DFT results

A complex of a missing carbon atom and substitutional oxygen on the carbon site in 4H-SiC (4H polytype, charge +1, spin 1/2, on the hexagonal site of C and the quasi-cubic site of C, about Cs symmetry, nucleus: C with 4 Si at 1.86 to 1.90 Å, 1.89 Å from the atom with the most spin, mean of 2 alike) was studied in r2SCAN on HSE06 geometries (remark: in a test radical the isotropic part was over 25% off the all-electron value), where its ¹³C Fermi contact term a equals 7.94 MHz and its anisotropic ¹³C HFC A_aniso (A∥ = A_iso + 2A_aniso) equals 1.93 MHz.